1. RbZnCl3 in Cmc21: r2SCAN+rVV10 shortest Zn–Cl distance 2.22 angstrom, shortest Rb–Cl distance 3.38 angstrom
2. Gd₂Ni₇ in #166: r2SCAN nearest-neighbour spacing d(Ni–Ni) 2.41 angstrom, shortest Gd–Ni distance 2.81 angstrom